- BaIrGe (P4/nmm), +3% biaxial strain in the (001) plane: LDA density of states within about 0.2 eV of the Fermi energy 0.629 states/eV per atom
- TiMoN2 (Pnnm): PBEsol density of states within about 0.2 eV of the Fermi energy 0.393 states/eV per atom, G$_{H}$ 214.6 GPa, modulus of elasticity (Hill average) 530.8 GPa, Voigt-Reuss-Hill Poisson ratio ν$_{VRH}$ 0.237, longitudinal wave velocity of the polycrystalline aggregate 9.149 km s⁻¹, speed of sound (shear waves, polycrystal) 5.374 km s⁻¹
- CaTi$_{2}$Ir$_{2}$ (I4/mmm), at 2.5 GPa: r²SCAN+SOC density of states within about 0.2 eV of the Fermi energy 0.670 states/eV per atom
- Ca$_{2}$Ni$_{3}$As (R$\bar{3}$m): PBEsol density of states within about 0.2 eV of the Fermi energy 0.553 states/eV per atom, G$_{H}$ 45.69 GPa, modulus of elasticity (Hill average) 119.1 GPa, elastic stiffness coefficient c$_{11}$ 177.8 GPa, elastic stiffness coefficient c$_{12}$ 59.78 GPa, elastic stiffness coefficient c$_{13}$ 66.06 GPa
- CdWN2 (P63mc): LDA (VWN) density of states within about 0.2 eV of the Fermi energy 0.159 states/eV per atom
- RuCuGa2 (P4/mmm), on the lattice of RuIrGa2: vdW-DF2 density of states within about 0.2 eV of the Fermi energy 0.502 states/eV per atom
- Pd$_{2}$Tl$_{3}$ (P$\bar{3}$m1), -1.6% biaxial strain in the (10-10) plane: PBEsol density of states within about 0.2 eV of the Fermi energy 0.278 states/eV per atom, total energy per atom referenced to zero strain 4.304 meV atom⁻¹, mean biaxial stress (tension positive) -2.006 GPa
- In3Sn2 (P-3m1): LDA density of states within about 0.2 eV of the Fermi energy 0.463 states/eV per atom, G$_{H}$ 5.81 GPa, modulus of elasticity (Hill average) 16.75 GPa, elastic stiffness coefficient c$_{11}$ 51.69 GPa, elastic stiffness coefficient c$_{12}$ 46.13 GPa, elastic stiffness coefficient c$_{13}$ 43.74 GPa
- Sr$_{2}$IrO$_{3}$ (Immm), on the lattice of Ba2IrO3: r2SCAN density of states within about 0.2 eV of the Fermi energy 0.265 states/eV per atom
- RhCu$_{2}$ (C2/m): WC density of states within about 0.2 eV of the Fermi energy 1.260 states/eV per atom
- CaTaO3 (R3c): PBEsol density of states within about 0.2 eV of the Fermi energy 0.313 states/eV per atom, G$_{H}$ 54.64 GPa, modulus of elasticity (Hill average) 147.6 GPa, elastic stiffness coefficient c$_{11}$ 293.2 GPa, elastic stiffness coefficient c$_{12}$ 154.1 GPa, elastic stiffness coefficient c$_{13}$ 149.5 GPa
- Sc$_{2}$Ru$_{3}$Sn (Cmmm): r²SCAN+SOC density of states within about 0.2 eV of the Fermi energy 0.651 states/eV per atom
- ScRh$_{3}$ (Pm$\bar{3}$m): PBEsol density of states within about 0.2 eV of the Fermi energy 0.925 states/eV per atom, avg. Fermi velocity v$_{F}$ 3.970 10⁵ m/s
- Mo$_{2}$GaC (R3m): optB86b-vdW density of states within about 0.2 eV of the Fermi energy 0.535 states/eV per atom, avg. Fermi velocity v$_{F}$ 4.434 10⁵ m/s
- ScRhNiIn (F$\bar{4}$3m): HISS density of states within about 0.2 eV of the Fermi energy 0.540 states/eV per atom, avg. Fermi velocity v$_{F}$ 5.653 10⁵ m/s
- YNi (Cmcm): r2SCAN density of states within about 0.2 eV of the Fermi energy 0.715 states/eV per atom, avg. Fermi velocity v$_{F}$ 3.891 10⁵ m/s
- WAlO$_{4}$ (Cmmm): mBEEF density of states within about 0.2 eV of the Fermi energy 0.171 states/eV per atom
- BaSrCuAs$_{2}$ (Cmc2$_{1}$): rev-vdW-DF2 density of states within about 0.2 eV of the Fermi energy 0.638 states/eV per atom
- MgHfCoGa (F$\bar{4}$3m): r²SCAN-L density of states within about 0.2 eV of the Fermi energy 0.615 states/eV per atom, avg. Fermi velocity v$_{F}$ 2.918 10⁵ m/s
- CaLaZnIn (F$\bar{4}$3m): PBEsol density of states within about 0.2 eV of the Fermi energy 0.538 states/eV per atom, avg. Fermi velocity v$_{F}$ 4.233 10⁵ m/s, G$_{H}$ 27.56 GPa, modulus of elasticity (Hill average) 69.13 GPa, elastic stiffness coefficient c$_{11}$ 70.51 GPa, elastic stiffness coefficient c$_{12}$ 35.06 GPa
- Au$_{2}$AgZn (P4/mmm): r2SCAN density of states within about 0.2 eV of the Fermi energy 0.264 states/eV per atom, avg. Fermi velocity v$_{F}$ 11.21 10⁵ m/s
- CaZn$_{2}$Al$_{2}$ (P4/mmm): HSE06 density of states within about 0.2 eV of the Fermi energy 0.253 states/eV per atom, G$_{H}$ 49.06 GPa, modulus of elasticity (Hill average) 116.8 GPa, elastic stiffness coefficient c$_{11}$ 140.2 GPa, elastic stiffness coefficient c$_{12}$ 10.85 GPa, elastic stiffness coefficient c$_{13}$ 38.95 GPa
- AuSn$_{2}$In (P4/mmm): vdW-DF density of states within about 0.2 eV of the Fermi energy 0.390 states/eV per atom, avg. Fermi velocity v$_{F}$ 11.63 10⁵ m/s
- HfSnS2 (R-3m): HISS density of states within about 0.2 eV of the Fermi energy 0.384 states/eV per atom, avg. Fermi velocity v$_{F}$ 7.880 10⁵ m/s
- NiAg$_{3}$ (Pmmm): WC density of states within about 0.2 eV of the Fermi energy 0.520 states/eV per atom, avg. Fermi velocity v$_{F}$ 4.815 10⁵ m/s
- Zr$_{2}$TiAu (P4/mmm): MS1 density of states within about 0.2 eV of the Fermi energy 0.839 states/eV per atom, avg. Fermi velocity v$_{F}$ 2.596 10⁵ m/s
- δ-AuSn: TM density of states within about 0.2 eV of the Fermi energy 0.332 states/eV per atom, avg. Fermi velocity v$_{F}$ 11.46 10⁵ m/s
- In$_{3}$GaN$_{3}$Sb (R3m): PBEsol density of states within about 0.2 eV of the Fermi energy 0.131 states/eV per atom, G$_{H}$ 32.89 GPa, modulus of elasticity (Hill average) 88.52 GPa, elastic stiffness coefficient c$_{11}$ 154.4 GPa, elastic stiffness coefficient c$_{12}$ 71.84 GPa, elastic stiffness coefficient c$_{13}$ 62.44 GPa
- Ti$_{3}$AlC (Pm$\bar{3}$m), +1.5% uniaxial strain along [110]: r²SCAN-L density of states within about 0.2 eV of the Fermi energy 0.617 states/eV per atom, total energy per atom referenced to zero strain 2.218 meV atom⁻¹, uniaxial stress (+ tensile, − compressive) 3.475 GPa
- Ag3PdNi (P2/m), at 8 GPa: r2SCAN density of states within about 0.2 eV of the Fermi energy 0.492 states/eV per atom
- HfFeNiSi2 (I-4m2), -2.4% uniaxial strain along [001]: HSE06 density of states within about 0.2 eV of the Fermi energy 0.293 states/eV per atom, total energy per atom referenced to zero strain 6.839 meV atom⁻¹, uniaxial stress (+ tensile, − compressive) -7.211 GPa
- LaNiAl$_{4}$Ge$_{2}$ (R$\bar{3}$m), +1% biaxial strain in the (0001) plane: r2SCAN density of states within about 0.2 eV of the Fermi energy 0.206 states/eV per atom, total energy per atom referenced to zero strain 2.329 meV atom⁻¹, mean biaxial stress (tension positive) 1.903 GPa